h-boron nitride (P63/mmc), complex of a substitutional Si impurity at the B site and a substitutional Si impurity at the B site (Si_B–Si_B), 0 charge state, lattice parameters fixed at experimental values by DFT (r2SCAN) -> Bader charge of B (mean over 2 atoms 3.7 Å from the defect's centre) 2.21 e, Bader charge of N (one atom 3.7 Å from the defect's centre) -2.20 e, Bader charge of N (one atom 3.9 Å from the defect's centre) -2.20 e, Bader charge of B (one atom 4.0 Å from the defect's centre) 2.21 e